Simulation summary

## NiVO₄ (001) surface in C2/m, 12.0 Å film
HSE06 results
remark: doubtful
E_vac − E_CBM: 6.8 eV

## Zn4Sb3PI4 in Cm
HSE06+D3(BJ) results
remark: doubtful: it includes the strain energy of another functional's geometry
ΔE_mix vs. Cmcm ZnSbI and Cmcm ZnPI: -0.360 meV atom⁻¹

## CaMg₂Au₂ in P4/mmm
AM05 results
DOS within ~0.4 eV of EF: 0.453 states/eV per atom

## TaPt (101) surface in P4/mmm, 4.6 Å film
MGGAC results
E_vac − EF: 4.8 eV

## MgAs₂P₂ in P2₁/c
WC results
V/N: 21 Å3/atom

## Nb₄NiAs (101) surface in P4/mcc, 3.9 Å film
MACE-MPA-0 (machine-learned potential) results
γ_surf: 1.8 J/m^2

## TaSn₂ (100) surface in Fddd, 8.4 Å film
HSE06 results
computed VBM–CBM gap: 0.0 eV

## BaZnGa (010) surface in Pnma, 7.3 Å film
LDA results
E_vac − EF: 3.1 eV

## MnCuGa in P6̄m2
PET-OMat-S (machine-learned potential) results
elastic constant C44: 45.77 GPa
Voigt-Reuss-Hill Poisson ratio ν_VRH: 0.267
isotropic aggregate VP: 4.778 km/s
transverse elastic wave velocity in the polycrystal: 2.696 km/s
θD from the mean sound velocity: 374.6 K

## ScTaAl₄ in F4̄3m, Sc-site La, 1 in 4
r²SCAN+rVV10+SOC results
DOS within ~0.4 eV of EF: 0.307 states/eV per atom

## BaSi2 in P6/mmm, Zn substituting for Si, 1 in 24
HSE06 results
DOS within ~0.4 eV of EF: 0.367 states/eV per atom

## RbH₂OF (010) surface in Pnma, 8.3 Å film
HISS results
E_vac − E_CBM: 0.7 eV

## Pd5HgP in P4/mmm, neutral Hg vacancy, 28-atom cell
r2SCAN results
DOS within ~0.4 eV of EF: 0.480 states/eV per atom

## ordered PbS₀.₅Te₀.₅ in R3m, Pb-site Cu (7-fold site), 1 in 14
r²SCAN+rVV10+SOC results
computed largest Eg near the Fermi energy: 0.613 eV
computed energy gap between occupied and unoccupied states: 0.000 eV

## CoNi2, (001) film, about 10 Å thick, with Pt for the outermost Ni
AM05 results
computed VBM–CBM gap: 0.0 eV

## Hf₃VC₂As₂ in P3m1
HSE06 results
DOS within ~0.4 eV of EF: 0.355 states/eV per atom